First-principles data

compound; system; functional; distance between the Hf and I atoms of the bond being broken [Å]; Hf-I Mayer bond order (breaking bond); distance between the H and N atoms of the bond being broken [Å]; H-N Mayer bond order (breaking bond); forming Hf–N bond length [Å]; Hf–N Mayer bond order (forming bond)
TS for gas-phase protolytic ligand exchange between HfI₄ and (CH₃)₃CNH₂ forming Hf((CH₃)₃CNH)I3 with release of HI; on the singlet potential energy surface; ωB97X-D3(BJ); 3.43; 0.29; 1.84; 0.07; 2.03; 1.06